magnesium scandium niobium oxide (Mg2ScNbO6) (R3, #146), negative charge carriers (e⁻) / r2SCAN + spin-orbit coupling / thermopower at 900 K for a doping level of 1e+18 cm⁻³: -882 μV K⁻¹ / thermopower at 900 K for a doping level of 1e+19 cm⁻³: -683 μV K⁻¹ / thermopower at 900 K for a doping level of 1e+20 cm⁻³: -485 μV K⁻¹ / thermopower at 900 K for a doping level of 1e+21 cm⁻³: -287 μV K⁻¹
LaYCu2O2Se2 (P4mm, #99), negative charge carriers (e⁻) / HSE06 + spin-orbit coupling / thermopower at 900 K for a doping level of 1e+18 cm⁻³: -515 μV K⁻¹ / thermopower at 900 K for a doping level of 1e+19 cm⁻³: -322 μV K⁻¹ / thermopower at 900 K for a doping level of 1e+20 cm⁻³: -161 μV K⁻¹ / thermopower at 900 K for a doping level of 1e+21 cm⁻³: -100 μV K⁻¹
Zn2TeSe (R3m), holes / r2SCAN + spin-orbit coupling (remark: The undoped crystal's own electrons and holes change the coefficient by 10 μV/K or more up to 10¹⁸ per cm³ at 900 K, and the second set's often at heavier doping and lower temperature too. Those values hang on the gap, and on giving electrons and holes the same relaxation time. r2SCAN usually makes a gap too narrow. HSE06 gives these bands a gap of 1.26 eV) / thermopower at 900 K for a doping level of 1e+18 cm⁻³: 518 μV K⁻¹ / thermopower at 900 K for a doping level of 1e+19 cm⁻³: 365 μV K⁻¹ / thermopower at 900 K for a doping level of 1e+20 cm⁻³: 190 μV K⁻¹ / thermopower at 900 K for a doping level of 1e+21 cm⁻³: 75 μV K⁻¹
BaWTeO5F2 (P21/c, #14), hole carriers / HSE06 + spin-orbit coupling / thermopower at 900 K for a doping level of 1e+18 cm⁻³: 719 μV K⁻¹ / thermopower at 900 K for a doping level of 1e+19 cm⁻³: 520 μV K⁻¹ / thermopower at 900 K for a doping level of 1e+20 cm⁻³: 322 μV K⁻¹ / thermopower at 900 K for a doping level of 1e+21 cm⁻³: 126 μV K⁻¹
Ba2Zr7O16 (R-3), electrons / r2SCAN + spin-orbit coupling / thermopower at 900 K for a doping level of 1e+18 cm⁻³: -754 μV K⁻¹ / thermopower at 900 K for a doping level of 1e+19 cm⁻³: -556 μV K⁻¹ / thermopower at 900 K for a doping level of 1e+20 cm⁻³: -357 μV K⁻¹ / thermopower at 900 K for a doping level of 1e+21 cm⁻³: -160 μV K⁻¹
potassium mercury fluoride (KHgF3) (Pm-3m, #221), hole carriers / HSE06 + spin-orbit coupling / thermopower at 900 K for a doping level of 1e+18 cm⁻³: 764 μV K⁻¹ / thermopower at 900 K for a doping level of 1e+19 cm⁻³: 566 μV K⁻¹ / thermopower at 900 K for a doping level of 1e+20 cm⁻³: 367 μV K⁻¹ / thermopower at 900 K for a doping level of 1e+21 cm⁻³: 169 μV K⁻¹
La4PdO7 (C2/m), holes / HSE06 + spin-orbit coupling / thermopower at 900 K for a doping level of 1e+18 cm⁻³: 784 μV K⁻¹ / thermopower at 900 K for a doping level of 1e+19 cm⁻³: 586 μV K⁻¹ / thermopower at 900 K for a doping level of 1e+20 cm⁻³: 388 μV K⁻¹ / thermopower at 900 K for a doping level of 1e+21 cm⁻³: 192 μV K⁻¹
K3NaW2O8 (C2/c), holes / r2SCAN + spin-orbit coupling (remark: The holes are so heavy that they may hop rather than move in bands, which the calculation assumes) / thermopower at 900 K for a doping level of 1e+18 cm⁻³: 893 μV K⁻¹ / thermopower at 900 K for a doping level of 1e+19 cm⁻³: 695 μV K⁻¹ / thermopower at 900 K for a doping level of 1e+20 cm⁻³: 496 μV K⁻¹ / thermopower at 900 K for a doping level of 1e+21 cm⁻³: 297 μV K⁻¹
cesium magnesium hydride (Cs2MgH4) (I4/mmm, #139), hole carriers / r2SCAN + spin-orbit coupling / thermopower at 900 K for a doping level of 1e+18 cm⁻³: 782 μV K⁻¹ / thermopower at 900 K for a doping level of 1e+19 cm⁻³: 583 μV K⁻¹ / thermopower at 900 K for a doping level of 1e+20 cm⁻³: 385 μV K⁻¹ / thermopower at 900 K for a doping level of 1e+21 cm⁻³: 188 μV K⁻¹
In2AlAsSe3 (Cm, #8), hole carriers / HSE06 + spin-orbit coupling / thermopower at 900 K for a doping level of 1e+18 cm⁻³: 679 μV K⁻¹ / thermopower at 900 K for a doping level of 1e+19 cm⁻³: 482 μV K⁻¹ / thermopower at 900 K for a doping level of 1e+20 cm⁻³: 284 μV K⁻¹ / thermopower at 900 K for a doping level of 1e+21 cm⁻³: 93 μV K⁻¹
Ca3P3N7 (P2/c, #13), negative charge carriers (e⁻) / r2SCAN + spin-orbit coupling / thermopower at 900 K for a doping level of 1e+18 cm⁻³: -742 μV K⁻¹ / thermopower at 900 K for a doping level of 1e+19 cm⁻³: -543 μV K⁻¹ / thermopower at 900 K for a doping level of 1e+20 cm⁻³: -348 μV K⁻¹ / thermopower at 900 K for a doping level of 1e+21 cm⁻³: -163 μV K⁻¹
Be2SeS (P-4m2), electrons / HSE06 + spin-orbit coupling / thermopower at 900 K for a doping level of 1e+18 cm⁻³: -524 μV K⁻¹ / thermopower at 900 K for a doping level of 1e+19 cm⁻³: -330 μV K⁻¹ / thermopower at 900 K for a doping level of 1e+20 cm⁻³: -164 μV K⁻¹
mercury zinc telluride (HgZnTe2) (Cm, #8), negative charge carriers (e⁻) / HSE06 + spin-orbit coupling / thermopower at 900 K for a doping level of 1e+18 cm⁻³: -302 μV K⁻¹ / thermopower at 900 K for a doping level of 1e+19 cm⁻³: -139 μV K⁻¹
MgGeSe2 (P-3m1, #164), hole carriers / HSE06 + spin-orbit coupling / thermopower at 900 K for a doping level of 1e+18 cm⁻³: 690 μV K⁻¹ / thermopower at 900 K for a doping level of 1e+19 cm⁻³: 493 μV K⁻¹ / thermopower at 900 K for a doping level of 1e+20 cm⁻³: 295 μV K⁻¹ / thermopower at 900 K for a doping level of 1e+21 cm⁻³: 111 μV K⁻¹
zirconium nickel germanide (Zr3Ni4Ge4) (Immm, #71), hole carriers / r2SCAN + spin-orbit coupling (remark: The undoped crystal's own electrons and holes change the coefficient by 10 μV/K or more up to 10²⁰ per cm³ at 300 K, up to 10²¹ at 600 K and up to 10²¹ at 900 K, and the second set's often at heavier doping and lower temperature too. Those values hang on the overlap, and on giving electrons and holes the same relaxation time. HSE06 gives these bands no gap) / thermopower at 900 K for a doping level of 1e+18 cm⁻³: 12 μV K⁻¹ / thermopower at 900 K for a doping level of 1e+19 cm⁻³: 12 μV K⁻¹ / thermopower at 900 K for a doping level of 1e+20 cm⁻³: 13 μV K⁻¹ / thermopower at 900 K for a doping level of 1e+21 cm⁻³: 19 μV K⁻¹
CaPt3O6 (Cmmm), holes / HSE06 + spin-orbit coupling / thermopower at 900 K for a doping level of 1e+18 cm⁻³: 509 μV K⁻¹ / thermopower at 900 K for a doping level of 1e+19 cm⁻³: 523 μV K⁻¹ / thermopower at 900 K for a doping level of 1e+20 cm⁻³: 329 μV K⁻¹ / thermopower at 900 K for a doping level of 1e+21 cm⁻³: 119 μV K⁻¹